## ZrCrIr₆ in P4/mmm, tetragonal
PBEsol+DMFT results
highest long-lived on-site d-electron moment in the paramagnetic (PM) phase: 0.860 μ_B
maximum instantaneous local moment of a d shell: 2.253 μ_B
quasiparticle mass renormalisation: 1.314